Calculated properties

LAK ΔSCF on r2SCAN geometries gives an O atom (neighbours Zn at 1.86 Å (which has 3 O), In at 2.03 Å (4 O), In at 2.19 Å (6 O); 2.82 Å from the defect) at an O vacancy (charge +2; the missing O was bonded to 2 In and 1 Ga; nearest metals In at 2.4 Å, In at 2.5 Å, Ga at 2.9 Å, Ga at 3.0 Å and Zn at 3.1 Å) in amorphous InGaZnO4 of low density (5.53 g/cm³) (remark: not checked against measurements; a learned potential made the glass; without the cell's charged background, about 0.2 eV higher per unit of positive charge) a core-level O 1s binding-energy shift (relative to its element's mean in the defect-free film) of 0.42 eV.

harmonic transition-state theory on r2SCAN+rVV10//rev-vdW-DF2 gives the dissociation of adsorbed Mo(PF3)6 into adsorbed Mo(PF3)5 and PF3 on the Si-terminated Mo3Si(110) surface (remark: the same calculation in rev-vdW-DF2 missed its lab check on barriers; a ligand is bound by another atom than usual) a log10 of the backward rate constant in s⁻¹ (300 °C, per site at unit coverages) of -8.5.

PBE0-D3(BJ) gives gaseous InHBr2 a dipole moment of 2.12 D, a HOMO energy of -8.34 eV, a calculated HOMO-LUMO gap of 6.31 eV, a zero-point energy of 19.7 kJ/mol, a standard entropy at 298 K of 333 J/(mol K) and a harmonic wavenumber of the strongest infrared band of 1884 cm-1.

transition-state theory on optB88-vdW//r2SCAN+rVV10 predicts that the reaction O-H* + Hf(NMe2)4 → O-Hf(NMe2)3* + HNMe2 (Hf(NMe2)4 = tetrakis(dimethylamido)hafnium) at a full inhibitor layer of tris(dimethylamino)(methyl)silane (bound by SiMe(NMe2)3 + H* → SiC5H15N2* + C2H7N; 1.4 per nm²), less one molecule per cell, on OH-terminated amorphous SiO2 (4.1 OH nm⁻²) (10 Pa gas pressure, 1.45 nm² cell) (remark: not checked against measurements; an upper limit; one patch of a glass that a learned potential made; other bonds change too; the slab has a lower form; with estimated vibrations) has a log10 of the net rate per site in s⁻¹, ignoring competing reactions (150 °C) of 4.1, a log10 of the net rate per site in s⁻¹, ignoring competing reactions (250 °C) of 4.1 and a log10 of the net rate per site in s⁻¹, ignoring competing reactions (350 °C) of 4.0.

harmonic transition-state theory on optB88-vdW//rev-vdW-DF2 predicts that cyclo[C(CH2)CCCCHCH]* → cyclo[C(CH)CCCCHCH]* + H* on Ru(10-15) (remark: the same calculation in rev-vdW-DF2 missed its lab check on barriers) has a log10 of the forward rate constant in s⁻¹ (200 °C) of 6.1, a log10 of the forward rate constant in s⁻¹ (300 °C) of 7.3, a log10 of the forward rate constant in s⁻¹ (400 °C) of 8.2 and a log10 of the backward rate constant in s⁻¹ (300 °C, per site at unit coverages) of 7.5.

PBE0-D3(BJ) gives the gas-phase reaction TiI → Ti + I a Ti-I distance to the leaving ligand in the reactant of 2.622 Å, a total Wiberg-Mayer bond order to the leaving ligand of 0.87, a relaxed force constant of the bond that breaks of 132 N/m, a Bader charge on the leaving ligand in the reactant of -0.67 e and an electronic dissociation energy to unrelaxed fragments of 350 kJ/mol.

PBE0-D3(BJ)//ωB97X-D3(BJ) predicts that electron-impact ion-pair formation from gas-phase MoCl3(NH2) giving MoCl2(NH2)⁺ and Cl⁻ (remark: not checked against measurements) has a thermochemical threshold energy at 0 K of 8.11 eV.

B3LYP-D4/C-PCM predicts that the first transition state in the aqueous cleavage of the Si-O bond of Si(OH)3-OSiH3 (a cluster model of SiO2) by HF with HCl (3 further explicit waters, etchant at 1 mol/L, its parts already together, associative path; at this point: Si-F forms and H transfer) has a Si-O distance (bond to the leaving group) of 1.665 Å, a magnitude of the imaginary frequency of 155 cm-1, a Si-F distance (forming bond) of 2.082 Å and an angle between the forming bond and the bond to the leaving group of 179 degrees.

ωB97M-V/SMD//B3LYP-D4 predicts that the cleavage of the Si–Si bond in the Si cluster model Si(OH)F2-SiH3 by aqueous F⁻ (1 M etchant, 3 more waters treated explicitly, associative channel, distinct from the lowest-lying path found) (remark: this method missed its lab check) has a Gibbs energy barrier at 25 °C (largest rise from the reactants or any minimum reached first) of 72.4 kJ/mol.

r2SCAN+rVV10 predicts that TiCl4 adsorbed on disordered RuO2 adlayer on Ru(0001) with surface OH coverage of 3.8 per nm² (model of native RuOx on Ru) (simulation cell cross-section 1.57 nm²) (remark: not checked against measurements; a structure isn't fully relaxed; one patch of a glass that a learned potential made; the reference surface relaxed to a lower form) has a molecular adsorption energy (negative if bound) of -2.20 eV.

PBEsol on HSE06 geometries predicts that a nitrogen-on-oxygen substitution next to a nitrogen-on-oxygen substitution in baddeleyite-type HfO2 (charge +3, spin 1/2, on the O site with 3 Hf at a mean 2.08 Å and the O site with 3 Hf at a mean 2.08 Å, about C1 symmetry, nucleus: O with 4 Hf at 2.14 to 2.26 Å, 2.98 Å from the atom with the most spin) has an isotropic ¹⁷O hyperfine coupling a of -2.40 MHz, an axial ¹⁷O hyperfine coupling b (A∥ = a + 2b) of -2.52 MHz, a quadrupole coupling eQVzz/h of ¹⁷O of -0.50 MHz and a net spin on the atom (in its Voronoi cell) of 0.017 electrons.

r2SCAN+rVV10 gives polar orthorhombic (Pca21) ZrO2 with Ga on 6.25% of the cation sites and F on 3.12% of the anion sites (stress-free, one quasi-random Zr30Ga2O62F2 cell, uniform polarization reversal with oxygen crossing the cation planes, through Pbcm) (remark: this method missed its lab check; real films switch at far lower fields) an intrinsic coercive field from the path's steepest slope (forward) of 11.4 MV/cm and an intrinsic coercive field from the path's steepest slope (backward) of 11.4 MV/cm.

r2SCAN ΔSCF on r2SCAN+rVV10 geometries predicts that a Cl atom (bonded to 3 Mo of the surface) of the adsorbed product of the step WCl5 → WCl4* + Cl* on clean Mo(110) (at a coverage of 0.89/nm²) (remark: not checked against measurements; the product may have lower forms) has a core-level Cl 2p3/2 binding-energy shift (relative to Cl bonded to H in gaseous HCl, after adding the adsorbate-free surface's work function) of -3.46 eV, an initial-state part of the Cl 2p3/2 shift (relative to Cl bonded to H in gaseous HCl, after adding the adsorbate-free surface's work function) of 0.86 eV and a final-state (screening) part of the Cl 2p3/2 shift (relative to Cl bonded to H in gaseous HCl, after adding the adsorbate-free surface's work function) of -4.32 eV.

r2SCAN+rVV10 predicts that a free-standing (110) film of 3 cation layers cut from cubic (fluorite, Fm-3m) CeO2 (bare) (remark: not checked against measurements) has a surface energy (mean of both faces) of 1.5 J/m², an energy relative to the bulk cubic (fluorite, Fm-3m) phase of 1296.2 meV per cation and a magnitude of the difference between its faces' vacuum levels of 0.00 eV.

ωB97X-D3(BJ) gives gaseous SiHFI2⁻ (doublet, anion of: fluorodiiodosilane) a Si-H distance of 1.495 Å, a Si-F distance of 1.630 Å, a Si-I distance (center to ligand) of 2.662 Å, a F-Si-H angle of 104 degrees, a F-Si-I angle of 97 degrees and a H-Si-I angle of 97 degrees.

r2SCAN gives an O atom (bonded to 2 In and 1 Ga at 1.80 to 2.13 Å) in amorphous In-Ga oxide (In:Ga = 1:1) (defect-free, quenched sample 4) (remark: such values missed their lab check; a learned potential made the glass) a quadrupole coupling C_Q of ¹⁷O of 5.54 MHz and a field-gradient asymmetry η of 0.27.